Calculated properties

TiCo$_7$ (Fm$\bar{3}$m), neutral vacancy on the Co sublattice (next to 12 Co), 32-atom host supercell
functional: r²SCAN
remark: doubtful
DOS near E$_F$ (about ±0.4 eV): 0.615 states/eV per atom
degree of spin polarisation around E$_F$: -62.49 %
total magnetic moment per cell: 40.57 μ_B
largest on-site spin moment: 2.022 μ_B

BaIrP (P2$_1$3)
functional: PBEsol
DOS near E$_F$ (about ±0.4 eV): 0.308 states/eV per atom

Ta$_2$Ru$_3$Pd$_3$ (Pmmm), Ni-on-Pd substitution (next to 2 Pd, 6 Ru and 4 Ta), sublattice concentration 1/12
functional: HSE06
DOS near E$_F$ (about ±0.4 eV): 0.461 states/eV per atom

Ca$_2$PtAu (Fm$\bar{3}$m), Y-on-Ca substitution, sublattice concentration 1/16
functional: vdW-DF-cx
DOS near E$_F$ (about ±0.4 eV): 0.472 states/eV per atom

U$_2$N$_2$Te (I4/mmm), S-on-N substitution, sublattice concentration 1/10
functional: r²SCAN
DOS near E$_F$ (about ±0.4 eV): 0.683 states/eV per atom
degree of spin polarisation around E$_F$: 99.60 %
total magnetic moment per cell: 21 μ_B
largest on-site spin moment: 2.154 μ_B

Ti$_7$As$_2$S$_2$ (Imm2), Se-on-S substitution, sublattice concentration 1/6
functional: HSE06
DOS near E$_F$ (about ±0.4 eV): 0.444 states/eV per atom

CaNi$_2$O$_5$ (Pmmn), Pt-on-Ni substitution, sublattice concentration 1/8
functional: MS-PBEl
DOS near E$_F$ (about ±0.4 eV): 0.222 states/eV per atom
degree of spin polarisation around E$_F$: 36.23 %
total magnetic moment per cell: 6.061 μ_B
largest on-site spin moment: 0.858 μ_B

TaMo2CrN2 (P4mm), neutral Ta-on-Cr antisite, 24-atom cell
functional: OFR2
DOS near E$_F$ (about ±0.4 eV): 0.376 states/eV per atom
degree of spin polarisation around E$_F$: 14.78 %
total magnetic moment per cell: 6.038 μ_B
largest on-site spin moment: 2.499 μ_B

Ba$_2$Nb$_5$O$_9$ (P4/mmm), Cd-on-Nb substitution (5-fold site), sublattice concentration 1/10
functional: r²SCAN
DOS near E$_F$ (about ±0.4 eV): 0.177 states/eV per atom

Ti$_2$Ir$_6$B (P4/mmm), Pd-on-Ir substitution (13-fold site), sublattice concentration 1/24
functional: PBEsol
DOS near E$_F$ (about ±0.4 eV): 0.386 states/eV per atom

TiPdGe (P-62m)
functional: rev-vdW-DF2
DOS near E$_F$ (about ±0.4 eV): 0.664 states/eV per atom

Zr$_3$Rh$_2$PdAl$_3$ (P31m), Co-on-Rh substitution, sublattice concentration 1/6
functional: HSE06
DOS near E$_F$ (about ±0.4 eV): 0.365 states/eV per atom

ZrPdNiSn (F$\bar{4}$3m), neutral vacancy on the Sn sublattice, 32-atom host supercell
functional: PBEsol
DOS near E$_F$ (about ±0.4 eV): 0.517 states/eV per atom

TaTiCo$_6$ (Cmmm)
functional: r²SCAN
remark: doubtful
DOS near E$_F$ (about ±0.4 eV): 0.812 states/eV per atom
degree of spin polarisation around E$_F$: -65.77 %
largest on-site spin moment: 1.490 μ_B
enthalpy of mixing ΔH$_{mix}$ from the I4/mmm end members TiCo$_3$ and TaCo$_3$: 2.679 meV/atom

Mg$_3$Sc$_2$Au$_2$Zn (P$\bar{4}$m2), Ni-on-Zn substitution, sublattice concentration 1/4
functional: PBEsol
DOS near E$_F$ (about ±0.4 eV): 0.505 states/eV per atom

Sc4PtIn3 (P4/mmm), neutral In-on-Pt antisite, 32-atom cell
functional: TM
DOS near E$_F$ (about ±0.4 eV): 0.830 states/eV per atom

NbWIr$_6$ (P$\bar{6}$m2)
functional: r²SCAN
DOS near E$_F$ (about ±0.4 eV): 0.442 states/eV per atom

MgIn8Bi6 (R-3), Sb substituting for Bi, 1 in 12
functional: LDA
DOS near E$_F$ (about ±0.4 eV): 0.410 states/eV per atom

TiRh3 (Pm-3m), Zr substituting for Ti, 25% Zr
functional: r²SCAN
DOS near E$_F$ (about ±0.4 eV): 0.849 states/eV per atom

TiMo (Pm$\bar{3}$m)
functional: MN15-L
DOS near E$_F$ (about ±0.4 eV): 1.439 states/eV per atom

IrPt (P4/nmm)
functional: PBEsol
DOS near E$_F$ (about ±0.4 eV): 1.141 states/eV per atom

LaY3Zn3Ga (R3m)
functional: LDA
DOS near E$_F$ (about ±0.4 eV): 0.865 states/eV per atom

Hf$_2$MoPd (Fm$\bar{3}$m)
functional: r2SCAN+SOC
DOS near E$_F$ (about ±0.4 eV): 0.465 states/eV per atom

MoP (P3m1), Pb-on-Mo substitution, sublattice concentration 1/18
functional: r²SCAN
DOS near E$_F$ (about ±0.4 eV): 0.418 states/eV per atom